At the HSEsol+SOC level, a (001) slab of HgS (mercuric sulfide) (space group P4_2/mnm) (12.5 Å thick) shows a valence band maximum below the vacuum level of 6.24 eV. Experiment gives HgS (phase not stated) an ionisation energy of 5.9 eV (photoelectric threshold).
At the GGA-PBEsol level, wurtz-stannite HgCu2SiS4 shows a cell volume per atom of 18.8 A^3/atom.